1. a free-standing (100) film of 6 cation layers cut from antipolar orthorhombic (Pbca) Hf0.5Zr0.5O2, indexed on a 10.0 × 5.2 × 5.1 Å cell, Hf and Zr in alternate planes, with 2 × (O replaced by NH) on each face per 27 Å² cell: r²SCAN+rVV10 (remark: not checked against measurements) mean cation–anion bond length in cation layer 1 (numbered from the surface, average of the two faces) 2.101 angstrom, mean cation–anion bond length in cation layer 2 (numbered from the surface, average of the two faces) 2.147 angstrom, mean cation–anion bond length in cation layer 3 (numbered from the surface, average of the two faces) 2.143 angstrom
2. T-phase (P42/nmc) HfO2 (110) film with 8 layers of metal ions and vacuum on both sides, clean slab, indexed to a 3.6 × 3.6 × 5.2 Å bulk cell: r²SCAN+rVV10 (remark: not checked against measurements; it may have no barrier to the lower form; only metastable) mean cation–anion bond length in cation layer 1 (numbered from the surface, average of the two faces) 2.058 angstrom, mean cation–anion bond length in cation layer 2 (numbered from the surface, average of the two faces) 2.125 angstrom, mean cation–anion bond length in cation layer 3 (numbered from the surface, average of the two faces) 2.144 angstrom, mean cation–anion bond length in cation layer 4 (numbered from the surface, average of the two faces) 2.143 angstrom
3. freestanding ZrO2 membrane with (111) faces and 2 cation layers, derived from the polar oIII polymorph (Pca2_1), P ∥ c, 4 H2O(ads) per face, 46 Å² cell: r²SCAN+rVV10 (remark: not checked against measurements) avg. bond length (cation layer no. 1 from the +P surface) 2.131 angstrom, avg. bond length (cation layer no. 2 from the +P surface) 2.139 angstrom